SevenNet-0 (machine-learned potential) predicts that In6P4SbAs [Cm] has a lowest Γ-point phonon frequency excluding acoustic modes (imaginary reported as negative) of 40.62 cm-1.
BEEF-vdW predicts that CoNiCu [P4mm, No. 99] has a cell volume per atom of 11.5 A^3/atom.
OFR2 gives MgRu2Al3 [P4/mmm, No. 123] a cell volume per atom of 14.5 A^3/atom.
r2SCAN gives La3SnN [Imm2, No. 44] an enthalpy of formation of -1.03 eV per atom.
PBEsol predicts that MnNi2Zn4 [R-3m, No. 166] has a cell volume per atom of 12.6 A^3/atom.
r2SCAN predicts that Pb2ZnSnSe4 [P2/m, No. 10] (on the lattice of Pb2CdSnSe4) has a mean nearest-neighbour (NN) spacing of 2.922 Å and a mean bond length between the Zn site and its 6 nearest neighbours of 2.840 Å.
PBEsol gives TiPtNiZn [I-4m2, No. 119] a C13 of 167.9 GPa, a C33 of 290.6 GPa, a C44 of 95.91 GPa, a direction-averaged Drude plasma frequency of 1.608 eV, an in-plane Drude plasma frequency of 1.752 eV and a ħω_p,c of 1.273 eV.
AM05 predicts that LaCoAgSi2 [F222, No. 22] has an electronic density of states near the Fermi level (within about 0.4 eV) of 0.732 states/eV per atom, a spin polarization around the Fermi energy of -38.16 % and a largest atomic spin magnetic moment of 1.025 μB.
PBEsol gives Hg4MgSe4Te [Imm2, No. 44] a B_0 of 48 GPa.
r2SCAN0 predicts that GaAl2B2Sb5 [R3m, No. 160] (-1.5% uniaxial strain along [0001], other dimensions held) has a calculated min. direct gap of 0.994 eV, an E(ε) − E(0) of 2.836 meV per atom and a uniaxial tensile stress (negative in compression) of -2.568 GPa.
PBEsol predicts that Sc2SnTe [R3m] has a C13 of 58.86 GPa, a C33 of 96.65 GPa, a C44 of 43.00 GPa, a direction-averaged Drude plasma frequency of 2.667 eV, an in-plane Drude plasma frequency of 2.686 eV and a ħω_p,c of 2.627 eV.
mTASK gives MgCdZnO3 [Cm] (remark: doubtful) a harmonic mean of the directional hole effective masses of 0.922 m_e.
r2SCAN predicts that PdIn [Pnma, No. 62] has an electronic density of states near the Fermi level (within about 0.2 eV) of 0.393 states/eV per atom.
HSE06 gives Ge2Si [P-62m, No. 189] a calculated E_g of 0.00 eV.
PBEsol+D3(BJ) gives bridgmanite (MgSiO3) an enthalpy of formation of -2.89 eV per atom. In experiments on it, the formation enthalpy is -1450 kJ/mol (perovskite, 298 K).
PBEsol predicts that WGeSi [Cmmm, No. 65] has a calculated E_g of 0.00 eV.